DFT results

*CH3CH2I → *C2H5 + *I on Mo(110) predosed with fluorine to 10.7 atoms nm⁻², in-plane cell area 1.12 nm²
functional: harmonic transition-state theory on rev-vdW-DF2
remark: this method missed its lab check on clean surfaces' barriers; the layer rearranges into a higher form than its reference, and a lower one may exist; the layer has a lower arrangement that the search missed; further bonds break past the saddle
log10(k_rev/s⁻¹) at 300 °C, per site at unit coverages: -1.9

the reaction O2* → 2 O* on Ru(10-15) precovered with 1.2 dmpd per nm², 1.69 nm² cell, dmpd: 2,4-dimethylpentadienyl
functional: harmonic transition-state theory on optB88-vdW//rev-vdW-DF2
remark: the same calculation in rev-vdW-DF2 missed its lab check on clean surfaces' barriers
log10(k_rev/s⁻¹) at 300 °C, per site at unit coverages: -17.0

the reaction Ta(NH3)Cp(CO)3* → Ta(NH3)Cp(CO)2* + CO* on N-terminated ε-TaN(10-11)
functional: harmonic transition-state theory on RPBE//rev-vdW-DF2
remark: a bond is so stretched that an adsorbate may be little more than its pieces; a pose with a barely broken bond is lower; the barrier may be too low, as DFT didn't follow the whole path
log10(k_rev/s⁻¹) at 300 °C, per site at unit coverages: -6.2

the reaction SiHCl3* → SiHCl2* + Cl* on Ni-terminated δ-Ni2Si(100) (axes b < a < c) precovered with 22.9 Ni per nm², 1.05 nm² cell
functional: harmonic transition-state theory on r²SCAN+rVV10//rev-vdW-DF2
remark: the same calculation in rev-vdW-DF2 missed its lab check on clean surfaces' barriers; may include the slab's own magnetism; the saddle is mainly another motion than the bond's breaking
log10(k_rev/s⁻¹) at 300 °C, per site at unit coverages: -12.3
log10 of the reactive sticking coefficient at 300 °C: 0.0

the reaction [CH3][N]1[SiH]2[N]([CH3])[C]12[CH3]* → cyclo[C(CH3)N(CH3)SiHN(CH3)]* on Ni/Si-terminated NiSi(010) (axes b < a < c)
functional: harmonic transition-state theory on RPBE//rev-vdW-DF2
remark: it probably has a faster way to split; an earlier saddle may be higher; further bonds break past the saddle
log10(k_−1/s⁻¹), reverse step, T = 300 °C: 13.1
log10 of the reactive sticking coefficient at 300 °C: 0.0

reaction Al(CH3)2Cl2* + RuCl3* → Ru(CH3)Cl3* + Al(CH3)Cl2* on the Al/Ru-terminated RuAl(110) surface
functional: harmonic transition-state theory on optB88-vdW//rev-vdW-DF2
remark: the same calculation in rev-vdW-DF2 missed its lab check on barriers; close to its periodic image, so may depend on the cell's size; only an estimate, as no saddle converged
log10(k_rev/s⁻¹) at 300 °C, per site at unit coverages: 3.6

reaction Hf(NH2)Cp2Cl2* → HfCp2(NH)Cl2* + H* on Hf/N-terminated HfN(100)
functional: harmonic transition-state theory on RPBE//rev-vdW-DF2
log10(k_rev/s⁻¹) at 300 °C, per site at unit coverages: -1.3

reaction Ti(CH3)2Cp2* + H* → Ti(CH3)Cp2* + CH4* on Si/Ti-terminated C54-TiSi2(131) (axes a < b < c)
functional: harmonic transition-state theory on rev-vdW-DF2
remark: this method missed its lab check on barriers; an adsorbate's ring lies on the surface, and has nearly left its metal; only an estimate, as no saddle converged
log10(k_rev/s⁻¹) at 300 °C, per site at unit coverages: -7.5

HCOOH* + F* → HCOO* + HF* on Rh(111) predosed to 9.9 F per nm², in-plane cell area 1.01 nm²
functional: harmonic transition-state theory on RPBE//rev-vdW-DF2
remark: an adsorbed state may be short-lived; only an estimate, as no saddle converged
log10(k_rev/s⁻¹) at 300 °C, per site at unit coverages: 2.8

Ir(COD)(Cp)(ads) + O(ads) → Ir(cyclo[CCH2CH2CHCHCH2CH2CH])(Cp)(ads) + OH(ads) on Ir(100), cod: 1,5-cyclooctadiene
functional: harmonic transition-state theory on rev-vdW-DF2
remark: this method missed its lab check on barriers; an adsorbate's ring lies on the surface, and has nearly left its metal; a lower path, on which other bonds change too, may exist; a much lower path may exist
log10(k_rev/s⁻¹) at 300 °C, per site at unit coverages: -30.3

conversion of cyclo[C(CH3)(SiCl3)CHCHCHCH]* to cyclo[C(CH3)(SiCl2)CHCHCHCH]* plus Cl* on the (210)-oriented, Si-terminated HfSi slab (axes b < c < a)
functional: harmonic transition-state theory on RPBE//rev-vdW-DF2
log10(k_rev/s⁻¹) at 300 °C, per site at unit coverages: -10.2
log10 of the reactive sticking coefficient at 300 °C: -18.7

AlH(CH3)2(ads) → Al(CH3)2(ads) + H(ads) on Al-terminated Al3Ti(110), N(CH3)2-precovered at 3.6 nm⁻², in-plane cell area 1.4 nm²
functional: harmonic transition-state theory on r²SCAN+rVV10//rev-vdW-DF2
remark: the same calculation in rev-vdW-DF2 missed its lab check on clean surfaces' barriers; the layer rearranges into a higher form than its reference, and a lower one may exist; an adsorbed state may be short-lived; only an estimate, as no saddle converged
log10(k_rev/s⁻¹) at 300 °C, per site at unit coverages: 11.3

Al(Me-amd)(C2H5)2(ads) → Al(C2H5)2(ads) + Me-amd(ads) on Al-terminated NiAl(100), Me-amd: N,N'-dimethylacetamidinate
functional: harmonic transition-state theory on RPBE//rev-vdW-DF2
log10(k_rev/s⁻¹) at 300 °C, per site at unit coverages: 4.0
log10 of the reactive sticking coefficient at 300 °C: -5.6

Co(CO)2(NO)(ads) → Co(CO)2(ads) + NO(ads) on Co(0001)
functional: harmonic transition-state theory on rev-vdW-DF2
remark: this method missed its lab check on barriers
log10(k_rev/s⁻¹) at 300 °C, per site at unit coverages: 10.6

SiCl3* → SiCl2* + Cl* on a RuSi(110) slab (CsCl type, Ru/Si-terminated) with a preadsorbed Si coverage of 14.4 nm⁻², in-plane cell area 0.97 nm²
functional: harmonic transition-state theory on optB88-vdW//rev-vdW-DF2
remark: the same calculation in rev-vdW-DF2 missed its lab check on clean surfaces' barriers; the surface itself rearranges
log10(k_rev/s⁻¹) at 300 °C, per site at unit coverages: 6.0

surface reaction SiI3OCH(CH3)2_ads → CH3CH(CH3)O_ads + SiI3_ads at the Si/Ti-terminated (0001) surface of Ti5Si3
functional: harmonic transition-state theory on rev-vdW-DF2
remark: this method missed its lab check on barriers; the program warned about an electronic state; it probably has a faster way to split; further bonds break past the saddle
log10(k_rev/s⁻¹) at 300 °C, per site at unit coverages: -10.1
log10 of the reactive sticking coefficient at 300 °C: 0.0